Computed values

compound & space group & theory & result & lab value \\
\hline
Cu2MoTe5 & P2 & r2SCAN+rVV10 & density ρ 6.50 g/cm^3; ΔE vs. competing phases 57 meV per atom; atomisation energy per atom 3.44 eV atom⁻¹; density of states at the Fermi level 0.24 per eV per atom & - \\
yttrium gold sulfide YAu$_3$S$_3$ & C2/c & r2SCAN+rVV10 & density ρ 8.30 g/cm^3; ΔE vs. competing phases 1 meV per atom; atomisation energy per atom 4.48 eV atom⁻¹ & - \\
CsCl-type RuSi & Pm$\bar{3}$m & DFT-r2SCAN & density ρ 8.67 g/cm^3; atomisation energy per atom 6.13 eV atom⁻¹; density of states at the Fermi level 0.12 per eV per atom & density = 8.5 g/cm³ (β, B2) \\
beryllium tungsten oxide BeWO$_4$ & I4$_1$/amd & DFT-r2SCAN & density ρ 7.91 g/cm^3; ΔE vs. competing phases 97 meV per atom; atomisation energy per atom 6.29 eV atom⁻¹ & - \\
double perovskite CaBa$_2$TeO$_6$ & - & r2SCAN+rVV10 & density ρ 6.08 g/cm^3; ΔE vs. competing phases -99 meV per atom; atomisation energy per atom 5.34 eV atom⁻¹ & density = 6.04 g/cm³ (perovskite-type, X-ray density) \\
copper nickel oxide Cu$_2$Ni$_2$O$_5$ & P2/c & r2SCAN+U & density ρ 6.05 g/cm^3; ΔE vs. competing phases -3 meV per atom & - \\
aluminum molybdenum oxide Al$_4$Mo$_6$O$_{15}$ & R$\bar{3}$c & r2SCAN+U & density ρ 5.86 g/cm^3; ΔE vs. competing phases 38 meV per atom & - \\
indium chromium oxide In$_2$CrO$_3$ & P6$_3$/mcm & r2SCAN+U & density ρ 6.39 g/cm^3; ΔE vs. competing phases 362 meV per atom; density of states at the Fermi level 0.26 per eV per atom & - \\